Calculated properties

* amorphous InGaZnO4, O atom (neighbours Ga at 1.92 Å (which has 4 O), Ga at 1.94 Å (4 O), Zn at 1.99 Å (5 O), In at 2.28 Å (6 O); 2.47 Å from the defect) at an O vacancy (charge +2; the missing O was bonded to 2 In and 1 Ga; nearest metals Ga at 2.4 Å, In at 2.5 Å, In at 2.5 Å, Ga at 3.0 Å and Zn at 3.1 Å): r2SCAN with half a core hole (remark: such values missed their lab check; a learned potential made the glass) O K-edge onset energy relative to that of the same atom in the defect-free cell -0.22 eV, O K-edge absorption centroid shift relative to the same atom without the defect 0.15 eV